Calculated properties

reduced-density amorphous SiO2, one H2O molecule, energetically preferred site in one glass model, centered 2.69 Å from the nearest atom of the unperturbed network, closest approach H–O at 2.11 Å by PBE0-D3(BJ) on r2SCAN+rVV10 geometries (remark: not checked against measurements; the glass is a bond-switching model) -> E(host + dissolved gas) − E(host) − E(free gas) -0.35 eV
Al atom inserted into amorphous TiO2, charge state +3, E_F at midgap, averaged over the lowest-energy site of each cell by DD-PBE0 on r2SCAN geometries (remark: not checked against measurements; a learned potential made the glass) -> solution energy relative to a free Al atom -10.19 eV
molybdenum monocarbide (P-6m2), Al-on-Mo substitution by PBEsol on r2SCAN geometries (remark: not checked against measurements) -> dissolution energy of Al with elemental bulk Al and Mo as reference states 2.90 eV
copper dialuminide (I4/mcm), one N atom captured by the Cu monovacancy, N neighboring 4 Al, incl. Cu vacancy formation, μ_N from NH3 with H2 as product, μ_Cu from pure Cu by r2SCAN+rVV10 on rescaled r2SCAN geometries (remark: not checked against measurements) -> solution energy E_sol excluding zero-point energy 0.36 eV, heat of solution with the ZPE correction calculated in r2SCAN -0.05 eV
IrAl (Pm-3m), S trapped at a vacancy of Al, S next to 6 Ir and 2 Al, including the vacancy's formation, S taken from S2 gas, removed Al referred to the pure element by RPBE on rescaled r2SCAN geometries (remark: not checked against measurements; the real crystal is probably full of vacancies, unlike this ideal one) -> solution energy E_sol excluding zero-point energy 3.95 eV, heat of solution with the ZPE correction calculated in r2SCAN 3.97 eV
amorphous porous organosilicate (SiCOH) with a 2:3 molar ratio of methyl groups to silicon (Si27C18O45H54 structural model), one He atom, energetically preferred site in one glass model, centered 3.29 Å from the nearest atom of the unperturbed network, closest approach He–O at 3.29 Å by rev-vdW-DF2 on r2SCAN+rVV10 geometries (remark: not checked against measurements; the glass is a bond-switching model) -> E(host + dissolved gas) − E(host) − E(free gas) -0.04 eV
titanium disilicide (Fddd), Al-on-Ti substitution by optB86b-vdW on r2SCAN geometries (remark: not checked against measurements) -> dissolution energy of Al with elemental bulk Al and Ti as reference states 3.01 eV
TaN (P-62m), Cl trapped at a vacancy of N, Cl next to 5 Ta and 4 N, including the vacancy's formation, Cl taken from HCl with release of H2, removed N referred to the pure element by RPBE on rescaled r2SCAN geometries (remark: not checked against measurements) -> solution energy E_sol excluding zero-point energy 7.33 eV, heat of solution with the ZPE correction calculated in r2SCAN 7.36 eV